Simulation summary

PBE0-D3(BJ)//ωB97X-D3(BJ) gives the gas-phase protolysis RhCp(CO)2 + CH3OH → Rh(CH3O)(CO)2 + CpH (remark: the same calculation in ωB97M-V missed its lab check on activation energies; the saddle lies below the separated products) an activation enthalpy at 298 K (from separated reactants, singlet path) of 94.0 kJ/mol.
harmonic transition-state theory on RPBE//rev-vdW-DF2 gives Ru(CH3C(O)CHC(CH2)O)(acac) dissociation to Ru(acac) + CH3C(O)CHC(CH2)O (all species adsorbed on Ru(10-11)) (acac: acetylacetonate) a log10 of the forward rate constant in s⁻¹ (200 °C) of 4.4, a log10 of the forward rate constant in s⁻¹ (300 °C) of 6.4 and a log10 of the forward rate constant in s⁻¹ (400 °C) of 7.7.
harmonic transition-state theory on RPBE//rev-vdW-DF2 gives the reaction TiCpCl3* + H* → TiCpCl2* + HCl* on Si-terminated C49-TiSi2(021) (axes a < c < b) (remark: the surface itself rearranges; only an estimate, as no saddle converged) a log10 of the backward rate constant in s⁻¹ (300 °C, per site at unit coverages) of 5.5.
r2SCAN-D4//ωB97X-D3(BJ) predicts that the gas-phase dissociative electron attachment e⁻ + SiMe(NEt2) → Si(NEt2)⁻ + CH3 (remark: not checked against measurements; a ground state's spin is unsure) has a thermochemical threshold energy at 0 K of 2.51 eV.
rev-vdW-DF2 predicts that atomic Cl adsorbate/CoAl(110) (mixed Al/Co termination) (remark: this method missed its lab check on binding energies) has a harmonic free energy of adsorption at 10 Pa (200 °C) of -2.81 eV, a harmonic free energy of adsorption at 10 Pa (300 °C) of -2.60 eV and a harmonic free energy of adsorption at 10 Pa (400 °C) of -2.39 eV.
r2SCAN+rVV10 predicts that the reaction O-H* + Hf(NMe2)4 → O-Hf(NMe2)3* + HNMe2 (Hf(NMe2)4 = tetrakis(dimethylamido)hafnium) at a full inhibitor layer of 3-hexyne (bound by hexyne + H* → C6H11*; 2.8 per nm²), less one molecule per cell, on Cu2O(100) with 5.6 bridging OH per nm² (a model of copper's native oxide) (1.43 nm² cell) has a Bader charge of the reacting O atom at the transition state of -1.19 e, a Bader charge of the reacting H atom at the transition state of 0.53 e, a Bader charge of the reacting Hf atom at the transition state of 2.42 e and a Bader charge of the reacting N atom at the transition state of -1.26 e.
LAK on r2SCAN geometries gives an O atom (bonded to 3 In and 1 Zn; 3.31 Å from the defect) at an O vacancy holding two H (charge +2; as one H on metal and a hydroxyl; the missing O was bonded to 1 In, 1 Ga and 1 Zn; nearest metals Ga at 1.6 Å, Zn at 2.0 Å, Zn at 3.0 Å, In at 3.0 Å and In at 3.6 Å) in reduced-density amorphous InGaZnO4 (ρ = 5.24 g cm⁻³) (remark: such values missed their lab check; a learned potential made the glass) a quadrupole coupling C_Q of ¹⁷O of 2.46 MHz.
r2SCAN (VASP) gives Ge solute atom at an Si lattice site, coherent TB on (111), in Si (No. 227) (charge 0) (remark: not checked against measurements; no larger than its uncertainty) a change in the fault energy per 1% of sites (estimated for a dilute random solution) of 0.0 mJ/m².
r2SCAN+rVV10 gives the reaction Si-O + HF → Si-F + H-O of one molecule with one Si-O bond in non-crystalline MgSiO3 (at one 1.59 Å bond picked for a low transition state, with the attacked Si bonded to 4 O, and the leaving O to 1 Si and 2 Mg at angles of 90° and 135° to the bond, with the molecule beside it, before it reacts) (remark: a learned potential made the glass; other bonds change too) a distance from the attacked Si to the leaving O of 1.63 Å, a distance from the attacked Si to the molecule's F of 3.19 Å, a distance from the molecule's F to the transferred H of 1.08 Å and a distance from the leaving O to the transferred H of 1.36 Å.
ωB97M-V/SMD//B3LYP-D4 gives the eighth transition state in the aqueous cleavage of the Si-N bond of Si(NH2)2(OH)-NHSiH3 (a cluster model of silicon nitride) by water (helped by H2PO4⁻) (3 further explicit waters, etchant at 1 mol/L, associative path; at this point: Si-N breaks) a Si-N Wiberg bond order (bond to the leaving group) of 0.18, an intrinsic atomic orbital charge on the central Si of 1.82 e and an intrinsic atomic orbital charge on the leaving N of -0.98 e.
rev-vdW-DF2 predicts that the reaction Mo((CH3)3CN)2(N(CH3)2)2* → Mo((CH3)3CN)(N(CH3)2)2* + (CH3)3CN* on Mo(110) precovered with 9.1 O per nm² (1.75 nm² cell) has a Mo-N distance in the transition state (breaking bond) of 3.44 Å, a magnitude of the transition state's imaginary frequency (rigid slab) of 42 cm-1, a net Bader charge on the adsorbate in the transition state of -0.95 e and a zero-point correction to the forward barrier of -0.01 eV.
r2SCAN+rVV10 predicts that Pr-doped tetragonal (P42/nmc) HfO2 with Pr on 12.5% of cation sites and compensating vacancies on 3.12% of O sites (stress-free, one quasi-random Hf28Pr4O62 cell) (remark: the tetragonal cell is distorted, and is tetragonal only on average) has a mean Bader charge of Pr of 2.22 e, a mean Bader charge of Hf of 2.73 e and a mean Bader charge of O of -1.38 e.